Calculated properties

Compound  Space group  System  Method  Computed E_gap [eV]
Rh3Ni3Ru2Al8  P4/mmm  -  HSE06  0.0
Sr2SiPtO6  I4/m  constrained to the Sr2TiPtO6 lattice  r2SCAN  0.3